{"compound": "monoclinic ZrTa3Si4", "space_group": "Pm, #6", "method": "PBE", "density of states N(E) averaged over approximately EF ± 0.2 eV [states/eV per atom]": 0.533}
{"compound": "orthorhombic Ba2Ni4Ge5", "space_group": "Cmcm, #63", "method": "PBE", "formation enthalpy [eV/atom]": -0.42}
{"compound": "orthorhombic Cs2Pb2Br3I3", "space_group": "Pmmm, #47", "system": "at 0.5 GPa", "method": "SevenNet-0 (machine-learned potential)", "volume [Å^3/atom]": 46.7}
{"compound": "hexagonal PbGe", "space_group": "P6_3mc, #186", "method": "PBEsol", "a-axis lattice constant [Å]": 4.454, "c [Å]": 7.332, "ρ_calc [g/cm^3]": 7.378, "mean nearest-neighbor separation [Å]": 2.731}
{"compound": "hexagonal TiCo", "space_group": "P-6m2, #187", "method": "PBE", "density of states N(E) averaged over approximately EF ± 0.2 eV [states/eV per atom]": 1.365, "⟨vF⟩ [10⁵ m/s]": 2.220}
{"compound": "MnCoS2", "space_group": "R-3m", "system": "-2% uniaxial strain along [0001]", "method": "TPSS", "density of states N(E) averaged over approximately EF ± 0.2 eV [states/eV per atom]": 0.549, "⟨vF⟩ [10⁵ m/s]": 4.321, "spin polarization P close to the Fermi level [%]": -2.04, "largest single-site spin moment (m_max) [μB]": 3.910}
{"compound": "orthorhombic Sb2V2P3Cl3", "space_group": "Pmm2, #25", "method": "PBE", "density of states N(E) averaged over approximately EF ± 0.2 eV [states/eV per atom]": 0.622, "spin polarization P close to the Fermi level [%]": 47.58, "largest single-site spin moment (m_max) [μB]": 1.693}
{"compound": "trigonal Y3AlIn2N6", "space_group": "P31m, #157", "method": "PBEsol", "electron band mass [mₑ]": 0.16}
{"compound": "HgCdSeTe", "space_group": "R3m", "system": "on the lattice of HgZnSeTe", "method": "PBE", "calculated bandgap [eV]": 0.00}
{"compound": "Ru7Co", "space_group": "Amm2", "system": "+1% uniaxial strain along [001], other dimensions held", "method": "PBEsol", "density of states N(E) averaged over approximately EF ± 0.2 eV [states/eV per atom]": 0.960, "strain energy [meV/atom]": 2.159, "uniaxial normal stress (compression negative) [GPa]": 5.604}
{"compound": "orthorhombic SiGe2", "space_group": "Pnnm, #58", "method": "PET-OMAD-S (machine-learned potential)", "remark": "doubtful: it relaxed to a cell whose proportions differ from the given one's by over 8%; without LO-TO splitting", "maximum zone-center phonon frequency (no LO-TO splitting) [cm-1]": 319}
{"compound": "Ba2TaTiO6", "space_group": "Fm-3m", "method": "PBE", "ρ_calc [g/cm^3]": 7.342, "mean nearest-neighbor separation [Å]": 2.204, "a-axis lattice constant [Å]": 8.155, "⟨d⟩ from the Ta site to its 6 NNs [Å]": 2.033}